Calculated properties

amorphous In-Zn oxide (In:Zn = 5:1), O atom (bonded to 3 In; 3.96 Å from the defect) at an O vacancy (charge +2; the missing O was bonded to 2 In and 1 Zn; nearest metals In at 1.9 Å, Zn at 2.0 Å, In at 2.2 Å, In at 3.0 Å and In at 3.2 Å) | r2SCAN (remark: not checked against measurements; a learned potential made the glass; the structure isn't a minimum in HSE06; without the cell's charged background, about 0.2 eV higher per unit of positive charge; with the core hole its sign may differ) | initial-state O 1s binding energy relative to the average for oxygen in the defect-free film: -0.17 eV | ΔE_B(O 1s, initial state) with respect to the same site in the defect-free cell: -0.09 eV
melt-quenched amorphous InGaZnO4 (quench rate 3 K/ps), O atom (bonded to 1 Ga and 2 Zn; 3.08 Å from the defect) at an O vacancy (charge 0; the missing O was bonded to 1 In, 1 Ga and 2 Zn; nearest metals Ga at 1.5 Å, Zn at 1.5 Å, In at 2.2 Å, Zn at 2.5 Å and Zn at 3.6 Å) | r2SCAN (remark: not checked against measurements; a learned potential made the glass; with the core hole its sign may differ) | initial-state O 1s binding energy relative to the average for oxygen in the defect-free film: -0.07 eV | ΔE_B(O 1s, initial state) with respect to the same site in the defect-free cell: -0.21 eV
amorphous multicomponent oxide with In, Ga and Zn cations in a mole ratio of 3:1:1, O atom (bonded to 2 In and 1 Ga; 3.94 Å from the defect) at interstitial H (charge +1; as a hydroxyl; nearest metals In at 2.6 Å, Zn at 2.7 Å, In at 2.7 Å, Ga at 2.7 Å and In at 2.8 Å) | r2SCAN (remark: not checked against measurements; a learned potential made the glass; without the cell's charged background, about 0.2 eV higher per unit of positive charge; with the core hole its sign may differ) | initial-state O 1s binding energy relative to the average for oxygen in the defect-free film: 0.08 eV | ΔE_B(O 1s, initial state) with respect to the same site in the defect-free cell: 0.04 eV
Ga2O3 in the amorphous phase, O atom (bonded to 3 Ga; 3.60 Å from the defect) at interstitial H (charge +1; as a hydroxyl; nearest metals Ga at 2.5 Å, Ga at 2.6 Å, Ga at 2.9 Å, Ga at 3.0 Å and Ga at 3.3 Å) | r2SCAN (remark: not checked against measurements; a learned potential made the glass; without the cell's charged background, about 0.2 eV higher per unit of positive charge; with the core hole its sign may differ) | initial-state O 1s binding energy relative to the average for oxygen in the defect-free film: -0.11 eV | ΔE_B(O 1s, initial state) with respect to the same site in the defect-free cell: 0.53 eV